PET-MAD corrected by r²SCAN, by classical dynamics gives cubic Ag1 Cs1 H2 in Fd-3m, #227 (element: H, temperature: 400, vacancies: 2) a log10 of the H tracer diffusion coefficient (or its upper bound) at 400 K with 2% H vacancies, from MD with a DFT-corrected potential of -6.99 cm²/s, a log₁₀ H-ion conductivity (or upper bound) at 400 K with 2% H vacancies from MD with a DFT-corrected potential of -1.74 S/cm and an activation energy of hydrogen self-diffusion with 2% vacancies on the hydrogen sublattice from molecular dynamics with a DFT-corrected interatomic potential of 0.24 eV.